DFT results

| compound | space group | functional | remark | energy relative to the Pmm2 phase [meV/atom] |
|---|---|---|---|---|
| Ta2O5 | Cmmm | DFT-PBE | doubtful: it includes the strain energy of another functional's geometry | -43.40 |